Simulation summary

HSE06 hybrid DFT predicts that one N atom replacing one O atom in a-InGaZnO4 at a reduced density of 5.24 g/cm³ (at the oxygen site bound to zinc at 2.02 and 2.04 Å and to indium at 2.22 and 2.23 Å prior to defect formation) (remark: a learned potential made the glass; not checked against measurements, and a related check on crystals missed; the RPA puts such levels lower in energy; one site in one model; includes a lasting rearrangement of the glass) has a (+1/-1) level's depth below the conduction band minimum of 1.09 eV.